Calculated properties

Co4GeSi3 (R3), +1.5% uniaxial strain along [0001], other dimensions held
functional: GFN1-xTB (tight binding)
remark: without LO-TO splitting
top optical phonon: 400 cm-1